Computed values

| Formula | Space group | Case | Theory | Remark | Highest optical phonon frequency at Γ [1/cm] | expt. |
|---|---|---|---|---|---|---|
| LiO8 | Cm | +4.5% shear strain between [010] and [100] | PBEsol | doubtful: the cells may differ in a second way, such as a distortion that only some of them made, so their differences needn't come from the stated change; without LO-TO splitting | 1509 | - |
| Sc4HfTiIr6 | C2/m | +1% biaxial strain in the (100) plane | PET-OMat-S (machine-learned potential) | without LO-TO splitting | 277 | - |
| Ba2Tl2O5 | Ima2 | +2.4% biaxial strain in the (001) plane, other dimensions held | r²SCAN | without LO-TO splitting | 534 | - |
| BaPdPbSi2 | No. 107 | lattice fixed to that of BaPdGeSi2 | HSE06 | without LO-TO splitting | 334 | - |
| KInO2 | No. 166 | lattice fixed to that of KLuO2 | B3LYP | without LO-TO splitting | 454 | - |
| Ag2HgCl3I | No. 1 | - | PET-OMat-S (machine-learned potential) | without LO-TO splitting | 213 | - |
| Be2SSe | I-42d | at 5 GPa | PBEsol | without LO-TO splitting | 671 | - |
| Ga3AlP3Sb | No. 38 | lattice fixed to that of Ga3AlAs3Sb | PBEsol | without LO-TO splitting | 345 | - |
| CdSe (cadmium selenide) | No. 225 | 1 GPa | PBEsol | without LO-TO splitting | 106 | CdSe (wurtzite, P63mc) at ambient pressure: zone-centre TO phonon 166 cm⁻¹ (A1 (E parallel to c)) |
| InGaPAs | No. 156 | - | MACE-MPA-0 (machine-learned potential) | without LO-TO splitting | 337 | - |
| Ba2SrBr6 | No. 189 | - | r²SCAN | without LO-TO splitting | 144 | - |
| Ca2Os2Ge2C | No. 12 | lattice fixed to that of Ca2Fe2Ge2C | PBEsol | without LO-TO splitting | 1026 | - |